Simulation summary

Formula & System & Method & Result \\
\hline
aqueous-phase C5H11NO2S & singlet, protonated at amine N; ligand, in any protonation state: L-methioninate & B3LYP-D4/C-PCM with no outer waters & r(N–H) for the most positive H 1.028 Å; E_ZPE 437.8 kJ mol⁻¹ \\
aqueous C3H6NO2⁻ & singlet; ligand, in any protonation state: β-alaninate & B3LYP-D4/C-PCM with no outer waters & r(N–H) for the most positive H 1.021 Å; E_ZPE 248.9 kJ mol⁻¹ \\
aqueous C4H15N3²⁺ & singlet, protonated at amine N ×2; ligand, in any protonation state: diethylenetriamine & B3LYP-D4/C-PCM with no outer waters & r(N–H) for the most positive H 1.029 Å; E_ZPE 563.4 kJ mol⁻¹ \\
[Au(C3H4N2)(OH)](aq) & linear, singlet, ligand bound by 1 ring N, protonated at ring N; ligand, in any protonation state: pyrazole & B3LYP-D4/C-PCM with no outer waters & r(N–H) for the most positive H 1.019 Å; E_ZPE 225.0 kJ mol⁻¹; coordination number of gold 2 \\
aqueous [Fe(NH3)6]²⁺ & octahedral, quintet & B3LYP-D4/C-PCM with no outer waters & r(N–H) for the most positive H 1.023 Å; E_ZPE 591.0 kJ mol⁻¹; harmonic ν_s(Fe–L) 331 cm-1; coordination number of iron 6 \\
aqueous [Sn(NH3)5]²⁺ ion & roughly square pyramidal, singlet & B3LYP-D4/C-PCM with no outer waters & r(N–H) for the most positive H 1.024 Å; E_ZPE 491.4 kJ mol⁻¹; coordination number of tin 5 \\
aqueous [Pd(NH3)4]²⁺ & square planar, singlet & B3LYP-D4/C-PCM with no outer waters & r(N–H) for the most positive H 1.025 Å; E_ZPE 413.0 kJ mol⁻¹; harmonic ν_s(Pd–L) 477 cm-1; coordination number of palladium 4 \\
C6H7NO6²⁻ dissolved in water & singlet, protonated at amine N; ligand, in any protonation state: nitrilotriacetate & B3LYP-D4/C-PCM with no outer waters & r(N–H) for the most positive H 1.037 Å; E_ZPE 372.4 kJ mol⁻¹ \\
aqueous HNCS & singlet, protonated at N; ligand, in any protonation state: thiocyanate & B3LYP-D4/C-PCM with no outer waters & r(N–H) for the most positive H 1.017 Å; E_ZPE 47.0 kJ mol⁻¹ \\
aqueous C5H8NO2⁻ & singlet; ligand, in any protonation state: L-prolinate & B3LYP-D4/C-PCM with no outer waters & r(N–H) for the most positive H 1.019 Å; E_ZPE 343.4 kJ mol⁻¹ \\
aqueous-phase C6H5NO2 & singlet, protonated at ring N; ligand, in any protonation state: picolinate & B3LYP-D4/C-PCM with no outer waters & r(N–H) for the most positive H 1.028 Å; E_ZPE 273.9 kJ mol⁻¹ \\
C3H11N2⁺ cation in water & singlet, protonated at amine N; ligand, in any protonation state: 1,3-diaminopropane & B3LYP-D4/C-PCM with no outer waters & r(N–H) for the most positive H 1.027 Å; E_ZPE 402.5 kJ mol⁻¹ \\
aqueous [Cu(C3H4N2)2]⁺ & linear, singlet, ligand bound by 2 ring N, protonated at ring N ×2; ligand, in any protonation state: pyrazole & B3LYP-D4/C-PCM with no outer waters & r(N–H) for the most positive H 1.019 Å; E_ZPE 384.8 kJ mol⁻¹; coordination number of copper 2 \\